DFT results

clean Cu(100), ordered monolayer of the phosphonic acid C4H11O3P (R-PO(OH)2 → RPO3* + H2, R = butyl) by rev-vdW-DF2 (remark: not checked against measurements; a small difference, which magnifies errors) -> reaction energy ΔEr per molecule inserted into the monolayer (from 3.94 to 4.51 molecules/nm², negative if downhill) 0.9 eV, reaction energy ΔEr per molecule inserted into the monolayer (from 4.51 to 5.26 molecules/nm², negative if downhill) 3.4 eV